Simulation summary

DFT (r2SCAN) gives Ca6Mg5Ga [Immm] an elastic tensor component C$_{44}$ of 31.5 GPa, an elastic tensor component C$_{55}$ of 8.0 GPa and an elastic tensor component C$_{66}$ of 30.7 GPa.